First-principles data

Task: estimate the HSE06 result for an Au_Ag center in Ag3 Na1 S2 in Fd-3m (1 of 12 replaced).
Answer: calculated widest gap near the Fermi level 1.813 eV and calculated gap between filled and empty levels 1.813 eV

Task: estimate the HSE06 result for a N_O center (site 1 of 6) in La3 Lu1 O6 in Pm (1 of 18 replaced).
Answer: calculated widest gap near the Fermi level 2.299 eV, calculated gap between filled and empty levels 2.299 eV, net spin moment of the cell 1 μB and largest spin moment on one atom 0.734 μB

Q: What does DSH give for Re substituting for Ga in hexagonal InGaO3 in P63/mmc (1 in 6) (remark: doubtful)?
A: The calculated widest gap near the Fermi level is 1.433 eV and the net spin moment of the cell is 3.998 μB.
When undoped InGaO3 (β-Ga2O3 type, C2/m) is measured, the band gap is 3.3 eV (approximate).

Q: What does revPBE0 give for a Mn_In center in delafossite copper indium oxide in R-3m (1 of 7 replaced) (remark: doubtful: the run may have ended in a false, metastable or unconverged electronic or spin state)?
A: The calculated widest gap near the Fermi level is 1.316 eV and the calculated gap between filled and empty levels is 0.000 eV.